Stillinger-Weber (force field) gives ordered Hg0.75Zn0.25Se (R3m, No. 160) (ε_biax = -1% in the (11-20) plane) an E(ε) − E(0) of 1.489 meV per atom and an avg. in-plane stress (+ = tension) of -0.896 GPa.